First-principles data

crystal; space group; functional; result
SrCuGe₂Si; #107; SevenNet-0 (machine-learned potential); "Voigt–Reuss–Hill shear modulus 16.21 GPa; Young's modulus (Voigt–Reuss–Hill average) 44.94 GPa; C11 77.63 GPa; C12 62.42 GPa; C13 54.36 GPa; C33 94.95 GPa"
Sn₇Ge; #8; PET-MAD-S 1.6 (machine-learned potential); "Voigt–Reuss–Hill shear modulus 22.19 GPa; Young's modulus (Voigt–Reuss–Hill average) 56.65 GPa; highest Γ-point phonon frequency of the simulation cell 210.6 cm-1; mixing energy relative to Ge and Sn in the P63/mmc structure 21.94 meV atom⁻¹; Poisson's ratio (Voigt–Reuss–Hill average) 0.277; empirically predicted hardness HV 3.350 GPa"
Ir₄As₄Se₃S; #146; PET-OMAD-S (machine-learned potential); "Voigt–Reuss–Hill shear modulus 96.19 GPa; Young's modulus (Voigt–Reuss–Hill average) 240.6 GPa; C11 279.2 GPa; C12 88.40 GPa; C13 108.7 GPa; C33 278.1 GPa"
SrCa₂Ag₂Zn; #12; PET-OMAD-S (machine-learned potential); "Voigt–Reuss–Hill shear modulus 18.91 GPa; Young's modulus (Voigt–Reuss–Hill average) 48.19 GPa; highest Γ-point phonon frequency of the simulation cell 182.4 cm-1; energy of mixing ΔE_mix (reference states: Ca₃Ag₂Zn and Sr₃Ag₂Zn, both in space group Cmmm) 12.37 meV atom⁻¹; Poisson's ratio (Voigt–Reuss–Hill average) 0.275; polycrystalline P-wave velocity 3.526 km/s"
SiGeO₄; #20; r2SCAN; "Voigt–Reuss–Hill shear modulus 30.49 GPa; Young's modulus (Voigt–Reuss–Hill average) 56.89 GPa; highest Γ-point phonon frequency of the simulation cell 1118 cm-1; energy of mixing ΔE_mix (reference states: SiO₂ and GeO₂, both in space group P41212) 13.19 meV atom⁻¹; Poisson's ratio (Voigt–Reuss–Hill average) -0.067; polycrystalline P-wave velocity 4.247 km/s"
Li₅AgSb₂O₈; #81; r2SCAN; "Voigt–Reuss–Hill shear modulus 17.01 GPa; Young's modulus (Voigt–Reuss–Hill average) 46.60 GPa; highest Γ-point phonon frequency of the simulation cell 730.1 cm-1; Poisson's ratio (Voigt–Reuss–Hill average) 0.370; polycrystalline P-wave velocity 4.279 km/s; shear sound speed (polycrystalline) 1.945 km/s"
strontium hexafluorogermanate; #225; PBEsol; "Voigt–Reuss–Hill shear modulus 20.69 GPa; Young's modulus (Voigt–Reuss–Hill average) 55.01 GPa; C11 140.4 GPa; C12 10.61 GPa; C44 7.16 GPa"
Zr₄Si₄Se₃S; #107; r2SCAN; "Voigt–Reuss–Hill shear modulus 66.27 GPa; Young's modulus (Voigt–Reuss–Hill average) 157.1 GPa; highest Γ-point phonon frequency of the simulation cell 389.6 cm-1; energy of mixing ΔE_mix (reference states: ZrSiS and ZrSiSe, both in space group P4/nmm) 7.684 meV atom⁻¹; Poisson's ratio (Voigt–Reuss–Hill average) 0.185; polycrystalline P-wave velocity 5.558 km/s"